Computed values

Q: What does MS0 give for Hf substituting for Co in Co (Fm-3m) (1 in 27)?
A: The D(E) averaged from about 0.4 eV below to about 0.4 eV above E_F is 0.661 states/eV per atom, the spin polarization around the Fermi energy is -39.60 %, the cell spin magnetic moment is 42.67 Bohr magnetons and the maximum site-projected spin moment is 1.715 Bohr magnetons.